Calculated properties

C₁₃H₁₃N₃O₄ [Pc, #7] by r²SCAN with spin–orbit coupling → valence spin splitting 0.00 meV, conduction spin splitting 0.00 meV
Na(C₂H₅O₂N)(NO₃) (glycine sodium nitrate) [Cc, #9] by r2SCAN → electrons per atom (filled shells, C 2p) 2.3, band centre from the valence band top (filled shells, C 2p) -5.49 eV, electrons per atom (filled shells, O 2p) 4.6, band centre from the valence band top (filled shells, O 2p) -2.97 eV, electrons per atom (filled shells, N 2p) 2.8, band centre from the valence band top (filled shells, N 2p) -7.43 eV